DFT results

[r²SCAN] Sc2Fe (P-1): shear modulus = 29 GPa, Young modulus = 76 GPa
[HSE06] GeSb2Se4 (R3m): calculated energy band gap = 0.32 eV